compound; space group; case; theory; static dielectric constant
CaHCl; P4/nmm; -; DFT-PBE; 8.4
LuGaO3; P3m1; -1.2% equibiaxial strain in (0001); DFT-PBEsol; 12.5